Simulation summary

(001)-oriented IrRh8 surface [No. 139], thickness t = 3.8 Å | PBEsol+DMFT | maximum dynamically screened moment of a d shell in the paramagnetic state: 0.260 Bohr magnetons | max. instantaneous d moment: 1.337 Bohr magnetons | quasiparticle mass enhancement: 1.311
Ca2HfIr3 [No. 194], W_{Hf}, 16.7% W-doped | PBEsol | DOS near E_F (about ±0.4 eV): 0.650 states/eV per atom
Rh5Pt2 [No. 139], V_{Rh}^{×} (site 2 of 3), Rh-rich case, periodic cell with 35 atoms | PET-OMat-S (machine-learned potential) | defect formation energy: 1.32 eV
AgSbTe2 [P-3m1], neutral Te vacancy (next to 6 Sb), 36-atom cell, from the pure elements | PET-OMat-S (machine-learned potential) | defect formation energy: -0.44 eV
(110)-oriented half-Heusler LiZnAs surface [No. 216], thickness t = 8.3 Å | HISS+SOC | ionization potential: 4.60 eV
(100)-oriented KMnCl3 surface [No. 127], thickness t = 10.3 Å | SCAN+rVV10 (remark: not the ground state) | electron affinity χ: 3.49 eV
TiNiGe half-Heusler | PBEsol | v_L (polycrystal): 6.445 km s⁻¹ | isotropic aggregate V_S: 3.662 km s⁻¹ | elastic Debye temperature θ_D: 496.2 K
InNiBi [No. 216], Pt_{Ni}, on 1 of 8 sublattice sites | r²SCAN | unit cell dimension a: 6.421 Å | mean dopant-site bond length (CN = 8): 2.840 Å | volumetric strain based on volume per atom: 1.621 %
Ti3Nb3Si4 [No. 38] | r²SCAN | DOS near E_F (about ±0.4 eV): 0.372 states/eV per atom
(100)-oriented Cu2NiAsS4 surface [No. 121], thickness t = 7.8 Å | HISS | DOS near E_F (about ±0.2 eV): 0.246 states/eV per atom
Ta [No. 194], Ti_{Ta} (16-fold site), on 1 of 36 sublattice sites | PBEsol | substitution energy: 0.56 eV
AuSn2Sb [No. 166] | HSE06 (remark: doubtful: it includes the strain energy of another functional's geometry) | E_form: -0.01 eV per atom
Zn4N2HF [F222] | MS1 | alloy formation enthalpy from the I41/amd parent compounds Zn2NF and Zn2NH: 10.07 meV atom⁻¹
Mg6In2N [No. 225], V_{In}^{×}, 72-site supercell | r²SCAN | mean radial shift ⟨Δr⟩ of the defect's first neighbours (negative if inward): 0.030 Å | maximum host-atom displacement: 0.058 Å
Sc6In2O [No. 225], Si_{In}, on 1 of 8 sublattice sites | r2SCAN+SOC | DOS near E_F (about ±0.4 eV): 1.013 states/eV per atom
GeHfO3 [No. 160] | WC | theoretical direct band gap: 3.604 eV
Na2CaP2O7 [No. 2], Si_{P} (site 2 of 2), on 1 of 8 sublattice sites | r2SCAN+D3(BJ)-ATM | net μ_spin per cell: 1 Bohr magnetons | highest spin moment of any atom: 0.442 Bohr magnetons
Mg4Zr4Pd3Pt5 [No. 8] | SevenNet-l3i5 (machine-learned potential) | E_form: -0.89 eV per atom
Ir2RhGa4 [No. 139] | PBEsol | DOS near E_F (about ±0.4 eV): 0.432 states/eV per atom
SrCu2As2 [No. 129] | optPBE-vdW (remark: doubtful: it includes the strain energy of another functional's geometry) | E_form: -0.53 eV per atom
(10-10)-oriented MgYNi2Si2 surface [No. 164], thickness t = 7.0 Å | r2SCAN+rVV10 | vacuum work function: 4.74 eV
Sr2Pd5Au5 [No. 47], Ca_{Sr} (next to 6 Au and 12 Pd), on 1 of 4 sublattice sites | WC (remark: doubtful: it includes the strain energy of another functional's geometry) | substitution energy: 0.22 eV
(0001)-oriented Hf3ZrIn3 surface [No. 176], thickness t = 5.0 Å | HISS | theoretical bandgap: 0.00 eV
RuFeIr4 [No. 47] | MACE-MPA-0 (machine-learned potential) | isotropic shear modulus μ (Hill approximation): 197.4 GPa | Hill-averaged Young's modulus: 498.1 GPa | ν_H: 0.262 | v_L (polycrystal): 5.787 km s⁻¹ | isotropic aggregate V_S: 3.288 km s⁻¹ | elastic Debye temperature θ_D: 451.2 K
BaNiO3 [No. 186], Nb_{Ni}, on 1 of 6 sublattice sites | PBEsol | unit cell dimension a: 5.640 Å | unit-cell edge length c: 4.842 Å | mean dopant-site bond length (CN = 6): 1.992 Å | volumetric strain based on volume per atom: 2.946 %
Cu4AlInS6 [Cm] | r²SCAN | DOS near E_F (about ±0.4 eV): 0.523 states/eV per atom | alloy formation enthalpy from the Imm2 parent compounds Cu2AlS3 and Cu2InS3: 4.604 meV atom⁻¹
Ga7P2As5 [I-4m2], neutral As vacancy (site 2 of 3), 28-atom cell | HSE06 (remark: doubtful: a missing or small moment may come from starting with too little spin, or none) | theoretical largest energy gap near the Fermi level: 0.339 eV | theoretical HOMO-LUMO energy gap ΔE_HL: 0.000 eV | net μ_spin per cell: 0.000 Bohr magnetons | highest spin moment of any atom: 0.000 Bohr magnetons
NiC2N2SeS [No. 8] | BEEF-vdW | E_form: 0.20 eV per atom
(100)-oriented NbW2Mo4 surface [No. 69], thickness t = 4.7 Å | PBEsol | DOS near E_F (about ±0.2 eV): 0.972 states/eV per atom
VMnFeAl [F-43m], (110) surface, 8.0 Å film | r²SCAN (remark: doubtful) | mean nearest-neighbour distance: 2.465 Å | z_max − z_min of the slab's atomic positions: 6.746 Å | closest atom–atom distance: 2.443 Å
Co3Pt2NiSi3 [P3m1], (11-20) surface, 5.7 Å film | r²SCAN | net spin moment: 0.31 Bohr magnetons per atom
(001)-oriented Sc3GeTe2 surface [No. 70], thickness t = 12.0 Å | HSE06 | theoretical bandgap: 0.00 eV